Computed values

Crystal & Space group & Case & Functional & Calculated minimum direct band gap [eV] & measured \\
\hline
galena (lead sulphide) & #225 & under biaxial strain of -0.75% in the (001) plane & GW (G0W0@PBE) & 0.764 & unstrained PbS (rocksalt, Fm-3m): smallest direct gap 0.41 eV (300 K, direct) \\
LaO$_{6}$SrTlW & #216 & - & revPBE & 2.524 & - \\